Computed values

Task: estimate the r2SCAN shifted to the HSE06 gap result for CrHgO4 (P2_1/c).
Answer: RI (λ = 589 nm, ⊥ ab plane) 2.33, nb(589 nm) 2.35 and na(589 nm) 2.47